{"formula": "K2SnTeO6", "sg": "#146", "case": "neutral V(K) (site 2 of 2), 40-atom supercell, referenced to the pure elements", "xc": "PET-OMat-S (machine-learned potential)", "formation energy E_f [eV]": 3.59}
{"formula": "CdZn2S3", "sg": "#44", "case": "neutral Zn(Cd), 30-atom supercell, referenced to the pure elements", "xc": "DFT (r2SCAN)", "formation energy E_f [eV]": -0.28}
{"formula": "La3Pd", "sg": "#63", "case": "neutral Pd(La) (15-fold site), Pd-rich limit, 24-atom supercell", "xc": "MACE-MPA-0 (machine-learned potential)", "formation energy E_f [eV]": -0.20}
{"formula": "Mg6ZnAl", "sg": "P-6m2", "case": "neutral Al vacancy, 48-atom cell, from the pure elements", "xc": "DFT (PBEsol)", "formation energy E_f [eV]": 0.65}
{"formula": "ordered KCaP0.5As0.5", "sg": "#99", "case": "neutral H(i), 24-atom supercell, referenced to the pure elements", "xc": "DFT (r2SCAN)", "formation energy E_f [eV]": 1.24}
{"formula": "CsK2CdF5", "sg": "Immm", "case": "neutral K interstitial, 36-atom cell, from the pure elements", "xc": "DFT-LDA", "remark": "doubtful: it includes the strain energy of another functional's geometry", "formation energy E_f [eV]": -0.05}
{"formula": "Ta3Nb2TiC6", "sg": "P-1", "case": "neutral Ti-on-Ta antisite (site 2 of 2), 24-atom cell, from the pure elements", "xc": "hybrid DFT (HSE06)", "remark": "doubtful: it includes the strain energy of another functional's geometry", "formation energy E_f [eV]": -0.60}
{"formula": "La2TiIr4P3", "sg": "#115", "case": "neutral Ar(i), 30-atom supercell, referenced to the pure elements", "xc": "SevenNet-0 (machine-learned potential)", "formation energy E_f [eV]": 3.25}
{"formula": "Ta2CrS6", "sg": "#12", "case": "neutral V(S) (next to 1 Cr and 2 Ta), 36-atom supercell, referenced to the pure elements", "xc": "rVV10", "formation energy E_f [eV]": 2.33}
{"formula": "Ti4ZnN2", "sg": "Cmcm", "case": "neutral N vacancy, 42-atom cell, from the pure elements", "xc": "DFT (r2SCAN)", "formation energy E_f [eV]": 4.65}
{"formula": "In3Al5P6Sb2", "sg": "Cm", "case": "neutral Sb vacancy (next to 4 Al), 48-atom cell, from the pure elements", "xc": "WC", "remark": "doubtful: it includes the strain energy of another functional's geometry", "formation energy E_f [eV]": 1.41}
{"formula": "Ir2HgO6", "sg": "P-31m", "case": "neutral O interstitial, 27-atom cell, from the pure elements", "xc": "DFT (r2SCAN)", "formation energy E_f [eV]": 1.37}